DFT results

Task: estimate the rev-vdW-DF2 result for HfF bound to the Si-terminated (210) face of HfSi (unit cell with b < c < a).
Answer: closest Hf(ads)–Si(surf) contact 2.59 Å, shortest Hf(adsorbate)–Hf(surface) bond length 3.15 Å and Hf-F bond length of the adsorbed species 1.92 Å